At the PBE level, thiospinel CuTi2S4 [Fd-3m, No. 227] (ε_biax = +2% in the (001) plane, all other strains zero) shows an E_strain of 8.653 meV/atom and a mean in-plane stress σ∥ (positive = tensile) of 3.804 GPa.
According to rev-vdW-DF2, trigonal Pt1 S2 Se2 Sn1 [P3m1, No. 156] (shear strain of +3.38% between the [11-20] and [0001] directions) has an E_strain of 1.113 meV/atom and a shear stress τ of 0.468 GPa.
At the PBE+D3(BJ) level, Sb6SeTe8 [Cm] (+2.4% shear strain between [010] and [001]) shows an E_strain of 2.396 meV/atom and a shear stress τ of 1.022 GPa.
At the PBE level, monoclinic Cu9 La2 Mn3 P7 [Pm, No. 6] shows a net magnetic moment μ of 0.2 μB per atom.
According to PBE, tetragonal Hf3 O8 Zr1 [P-4m2, No. 115] (-2.4% (001) biaxial strain) has a lattice parameter along the a axis of 3.511 Å, a unit-cell parameter c of 10.61 Å, a density of 9.584 g/cm³, an average nearest-neighbor distance ⟨dNN⟩ of 2.043 Å, a shortest Hf nearest-neighbour distance of 2.040 Å and a longest Hf–neighbour distance in the first coordination sphere of 2.041 Å.
According to PBE, orthorhombic O8 Ti2 V1 W1 [Pmmm, No. 47] (uniaxial [100] strain of -1.5%) has a net magnetic moment μ of 0.2 μB per atom.
According to PET-OMat-S (machine-learned potential), WC-type NbN [P-6m2] (-2.4% biaxial strain in the (10-10) plane, other dimensions held) (remark: without LO-TO splitting) has an ω_max(Γ) of 598 cm⁻¹.
At the PBE level, Ba2CuTe3 [P-6] shows a formation energy from the elements of -0.8 eV/atom.